Q: What does r2SCAN on r2SCAN+rVV10 geometries give for a Si atom (in H2Si2; bonded to H and Si, and to 4 Ta of the surface; one of 2 alike) of reacted Si2H6 (split into H2Si2 (on Ta) and 4 × H (on Ta)) on clean Ta(110) (adsorbate coverage of 0.81 per nm²) (remark: other products may be lower)?
A: The Bader charge on Si in the ground state is 0.08 e, the net Bader charge of the core-ionized silicon atom, core-hole charge included is -0.57 e and the Bader electron gain ΔN of the adsorbate in response to core ionization (overestimates the transferred charge) is 1.17.

Q: What does r2SCAN meta-GGA give for CdS:In (wurtzite, P6₃mc) with In replacing 1.39% of the Cd atoms (2.8×10²⁰ cm⁻³) (without spin-orbit coupling, r2SCAN+rVV10 cell size and shape kept as before doping, periodically spaced neutral dopants) (remark: not checked against measurements)?
A: The Fermi level relative to the conduction band minimum is 0.663 eV.